When CaCdO2 in P3121 (on the lattice of SrCdO2) is calculated with PBEsol, the lowest optical phonon at the zone centre (negative if imaginary) is 72.54 cm⁻¹, the mean electronic relative permittivity is 4.542 and the long-wavelength refractive index (mean over directions) is 2.131.

When Pb4Sr in I4/mmm is calculated with HSE06, the lowest optical phonon at the zone centre (negative if imaginary) is 32.96 cm⁻¹.

We ran LDA on YAg2Zn2 in I4/mmm and found that its lowest optical phonon at the zone centre (negative if imaginary) is 109.9 cm⁻¹.

When Ag2Sr2PAs in P-6m2 is calculated with HSE06, the lowest optical phonon at the zone centre (negative if imaginary) is 67.56 cm⁻¹.

When Al5Ni in C2/m is calculated with PBEsol, the lowest optical phonon at the zone centre (negative if imaginary) is 112.0 cm⁻¹, the electron-phonon coupling constant λ is 0.376 and the electrons' mean free path at 300 K is 11.45 nm.

When Ir2NiCr3Zr6 in Cmmm is calculated with SevenNet-0 (machine-learned potential), the lowest optical phonon at the zone centre (negative if imaginary) is 30.96 cm⁻¹.

We ran PET-OMat-S (machine-learned potential) on Ge7Sn9 in P3m1 (remark: metallic, and in good metals electrons carry most of the heat; the lattice part leaves out scattering by electrons, so may be too high) and found that its lowest optical phonon at the zone centre (negative if imaginary) is 20.29 cm⁻¹, its mean lattice thermal conductivity at 300 K is 12.57 W/(m K), its lattice thermal conductivity across the c axis at 300 K is 14.12 W/(m K), its lattice thermal conductivity along the c axis at 300 K is 9.486 W/(m K) and its mean lattice thermal conductivity at 300 K with a single isotope of each element is 13.23 W/(m K).

When Ir7Mn in Fm-3m is calculated with PBEsol (remark: not the ground state), the lowest optical phonon at the zone centre (negative if imaginary) is 91.61 cm⁻¹.

When PtLaAsO6 in P312 is calculated with HISS, the lowest optical phonon at the zone centre (negative if imaginary) is 122.5 cm⁻¹.

When Ta2P3 in P-6m2 (at the lattice parameters of Mo2P3) is calculated with optPBE-vdW, the lowest optical phonon at the zone centre (negative if imaginary) is 109.7 cm⁻¹.

When InGa3Te3S in P3m1 (-1% biaxial strain in the (0001) plane) is calculated with rVV10, the lowest optical phonon at the zone centre (negative if imaginary) is 17.25 cm⁻¹.

When BiIn in P4/nmm is calculated with LDA, the lowest optical phonon at the zone centre (negative if imaginary) is 40.33 cm⁻¹.

We ran r2SCAN on MgLuNO in P4/mmm and found that its lowest optical phonon at the zone centre (negative if imaginary) is 130.7 cm⁻¹.

When ZnAu2Sr2Si5 in Amm2 (-1% [100] uniaxial strain) is calculated with MACE-MPA-0 (machine-learned potential), the lowest optical phonon at the zone centre (negative if imaginary) is 60.49 cm⁻¹.

We ran r²SCAN+rVV10 on CuSnGe2O6 in R3 and found that its lowest optical phonon at the zone centre (negative if imaginary) is 81.15 cm⁻¹.

We ran r²SCAN+D3(BJ) on 1T-HfTe2 in P-3m1 (at p = 1 GPa) and found that its lowest optical phonon at the zone centre (negative if imaginary) is 99.43 cm⁻¹.

We ran SevenNet-l3i5 (machine-learned potential) on Sn2Ru2Ba in I4/mmm and found that its lowest optical phonon at the zone centre (negative if imaginary) is 68.82 cm⁻¹.

We ran r2SCAN on NbLaCa2O6 in R3 (-2% isotropic strain within the (0001) plane) and found that its lowest optical phonon at the zone centre (negative if imaginary) is 131.9 cm⁻¹, its mean electronic relative permittivity is 4.151, its long-wavelength refractive index (mean over directions) is 2.037 and its birefringence (extraordinary less ordinary index) is -0.031.

When Mo4WTa in Cmmm (-1% isotropic strain within the (010) plane) is calculated with PBEsol, the lowest optical phonon at the zone centre (negative if imaginary) is 144.2 cm⁻¹.

We ran r²SCAN+D3(BJ) on paraguanajuatite (Bi2Se3) (+2.4% [11-20] uniaxial strain) and found that its lowest optical phonon at the zone centre (negative if imaginary) is 38.97 cm⁻¹.

We ran PBEsol on CoCs2S2F in P-3m1 (+0.75% [0001] uniaxial strain) and found that its lowest optical phonon at the zone centre (negative if imaginary) is 48.67 cm⁻¹.

We ran MACE-MPA-0 (machine-learned potential) on AuPdBa2P2 in P-6m2 and found that its lowest optical phonon at the zone centre (negative if imaginary) is 59.07 cm⁻¹.

When InNaAg2I4 in P2/m is calculated with PBEsol, the lowest optical phonon at the zone centre (negative if imaginary) is 19.65 cm⁻¹, the mean electronic relative permittivity is 7.275 and the long-wavelength refractive index (mean over directions) is 2.697.

When RuInLiH6 in P312 is calculated with LDA, the lowest optical phonon at the zone centre (negative if imaginary) is 65.31 cm⁻¹, the mean electronic relative permittivity is 5.689, the long-wavelength refractive index (mean over directions) is 2.385 and the birefringence (extraordinary less ordinary index) is -0.541.